First-principles data

compound & system & method & remark & C_Q(¹¹⁵In) [MHz] \\
\hline
InGaZnO₄ (amorphous) & In atom (bonded to 5 O; 3.52 Å from the defect) at an O vacancy holding one H (charge +1; as H on metal; the missing O was bonded to 1 In, 1 Ga and 1 Zn; nearest metals In at 1.9 Å, Ga at 2.3 Å, Zn at 2.4 Å, In at 2.8 Å and In at 3.4 Å) & HSE06 on r²SCAN geometries & such values missed their lab check, which had only other elements; a learned potential made the glass & -183 \\